Calculated properties

theta-CuAl2 (I4/mcm), Ge on Cu's site / GGA-PBEsol (remark: not checked against measurements) / lowest principal value of the force dipole tensor (positive when it dilates the crystal) 4.2 eV / intermediate principal elastic dipole component (sign convention: positive = expansive) 4.2 eV / maximum eigenvalue of the elastic dipole tensor P<sub>ij</sub> (positive = expansive) 8.1 eV
hexagonal ZnO (P63mc) with Mo substituting for 6.25% of the Zn atoms (2.6×10²¹ cm⁻³), neutral dopants in a periodic supercell, undoped r2SCAN lattice parameters, without SOC / LAK on r²SCAN geometries (remark: not checked against measurements) / net magnetic moment per dopant 3.02 Bohr magnetons / Mo magnetic moment 2.40 Bohr magnetons / mag. moment on the atoms bonded to Mo 0.21 Bohr magnetons
the reaction AlH3(N(CH3)3)* → AlH2(N(CH3)3)* + H* on Al/Sc-terminated Al3Sc(111) precovered with 10.3 Sc per nm², 1.16 nm² cell / harmonic transition-state theory on rev-vdW-DF2 (remark: this method missed its lab check on clean surfaces' barriers; the saddle has no imaginary mode on a rigid slab; may be too fast, as any rise to the separated fragments isn't counted) / log10 of the reaction probability per gas-surface collision at 300 °C 0.0
conversion of surface-bound WOCl<sub>4</sub> and SiH<sub>3</sub> into surface-bound WOCl<sub>3</sub> and SiH<sub>3</sub>Cl on W(110) / harmonic transition-state theory on rev-vdW-DF2 (remark: this method missed its lab check on barriers) / common logarithm of the rate constant of the forward reaction in s⁻¹ per site, at 200 °C and unit coverages 5.1 / common logarithm of the rate constant of the forward reaction in s⁻¹ per site, at 300 °C and unit coverages 6.5 / common logarithm of the rate constant of the forward reaction in s⁻¹ per site, at 400 °C and unit coverages 7.4 / log10 of the reverse reaction rate per site in s⁻¹ at unit coverages and 300 °C 2.6
CTa<sub>2</sub> (#164), cobalt diffusing by the vacancy mechanism, substitutional on the Ta site, paired with V_Ta / PBEsol on r²SCAN geometries (remark: not checked against measurements; activation energies built on it missed their lab check) / E<sub>m</sub> in the (001) plane 2.99 eV / upper bound on the migration barrier for three-dimensional diffusion 4.53 eV / energy of the highest solute–vacancy exchange transition state above the lowest-energy solute–vacancy pair 2.68 eV
diamond cubic Si (#227), complex of the hydrogen interstitial and a substitutional silver dopant (H<sub>i</sub>–Ag<sub>Si</sub>), total spin moment of 1 μB in the +1 charge state and 2 μB in the 0 charge state / DD-r²SCAN (remark: the spin is unsure) / mass-weighted structural difference ΔQ = (Σ m<sub>i</sub> ΔR_i²)^½ between charge states +1 and 0 2.05 amu^½ Å / maximum ionic displacement between the +1 and 0 charge states 0.14 Å
Ir(CO)4 adsorbed on Ir(111) / RPBE//rev-vdW-DF2 (remark: the same calculation in rev-vdW-DF2 missed its lab check; a ligand is bound by another atom than usual; some starts fell apart, so it may be short-lived) / formation energy relative to Ir(s), CH<sub>4</sub>(g), H<sub>2</sub>O(g) and H<sub>2</sub>(g) 6.59 eV
H2O2 adsorbed on α-quartz SiO2(0001) with 9.7 geminal silanols per nm², coverage 0.70 per nm², intact / rev-vdW-DF2//r²SCAN+rVV10 (remark: the same calculation in r2SCAN+rVV10 missed its lab check) / ΔE<sub>ads</sub> (negative means binding) -0.56 eV